YIr [P63/mmc, No. 194]; MACE-MPA-0 (machine-learned potential); elastic constant C44: 40.88 GPa; Poisson's ratio (Hill average): 0.343; longitudinal speed of sound in a polycrystal: 4.003 km/s; transverse speed of sound in a polycrystal: 1.957 km/s; elastic Debye temperature: 229.2 K
CaCdBr2 [R-3m, No. 166]; LDA; elastic constant C44: -1.21 GPa
NaBeSb [P4/nmm]; PET-OMat-S+D3(BJ) (machine-learned potential); elastic constant C44: 17.95 GPa; Poisson's ratio (Hill average): 0.290; longitudinal speed of sound in a polycrystal: 4.106 km/s; transverse speed of sound in a polycrystal: 2.233 km/s; elastic Debye temperature: 271.8 K
MgHg4Se5 [R3m, No. 160]; PET-MAD-S 1.6 (machine-learned potential); elastic constant C44: 11.98 GPa; Poisson's ratio (Hill average): 0.367; longitudinal speed of sound in a polycrystal: 3.040 km/s; transverse speed of sound in a polycrystal: 1.391 km/s; elastic Debye temperature: 151.8 K